First-principles data

Compound & Symmetry & Functional & Result \\
\hline
Hf2Ti2VMn6Si & P-3m1 & r²SCAN & largest atomic moment 2.50 μB; magnetisation 0.55 T; size of the spin polarisation at Fermi level 3 % \\
Ca4P2Te & I-42d & r2SCAN+rVV10 & density 3.26 g/cm³; energy above competing phases -6 meV/atom; cohesive energy 4.14 eV/atom \\